DFT results

trigonal silver fulminate (AgCNO) | r2SCAN meta-GGA | computed smallest direct gap 3.325 eV
orthorhombic Al₃As₃InP [Pmm2], -2% uniaxial strain parallel to [010] | r2SCAN meta-GGA | volume 23.3 Å³ per atom
monoclinic BiO₈SbV₂ [P2] | r2SCAN meta-GGA | mean distance from Bi to its 4 nearest neighbours 2.206 Å | mean distance from Sb to its 4 nearest neighbours 2.108 Å
Zr2N2O [I4/mmm] | vdW-DF3-opt1 | volume 17.7 Å³ per atom
orthorhombic CuLaY [Cmcm] | MACE-MPA-0 (machine-learned potential) (remark: doubtful: it relaxed to a cell whose proportions differ from the given one's by over 8%) | volume 27.5 Å³ per atom
rhombohedral CoNi₃ [R3̄m], biaxial ε∥ = +0.8%, (0001) plane | DFT (PBEsol) | lowest optical phonon at the zone centre (negative if imaginary) 112.2 cm⁻¹
tetragonal As₄MgWZn₂ [I4̄2m] | r2SCAN meta-GGA | volume 23.8 Å³ per atom
cubic Pt₅Y [F4̄3m] | r²SCAN+SOC | energy of formation -0.65 eV per atom
monoclinic MoP₃TaW [Cm] | DFT (PBEsol) | resistivity at 300 K 15.8 μΩ cm
tetragonal BeCd₃S₄ [I4̄2m], keeping the BeCd₃Se₄ lattice | r2SCAN meta-GGA | lowest optical phonon at the zone centre (negative if imaginary) 66.46 cm⁻¹ | mean electronic relative permittivity 5.507 | long-wavelength refractive index (mean over directions) 2.347
cubic CsRbTe [F4̄3m] | r2SCAN meta-GGA | lowest optical phonon at the zone centre (negative if imaginary) 60.57 cm⁻¹ | mean electronic relative permittivity 3.248 | long-wavelength refractive index (mean over directions) 1.802 | birefringence (extraordinary less ordinary index) 0.000
orthorhombic Al₃PtTiW [Amm2], -1% uniaxial strain parallel to [010] | r2SCAN meta-GGA (remark: without LO-TO splitting) | top optical phonon 381 cm⁻¹